Simulation summary

compound; space group; theory; result
KRh₂Sb₂; I4/mmm, tetragonal; DFT-r2SCAN; "density 6.43 g/cm³; cohesive energy 3.92 eV/atom; states at Fermi level 0.34 per eV per atom"
Y₂Co₃Ru₃B₄; P2/m, monoclinic; DFT-r2SCAN; "density 8.08 g/cm³; energy above competing phases 36 meV/atom; cohesive energy 5.97 eV/atom; states at Fermi level 0.45 per eV per atom"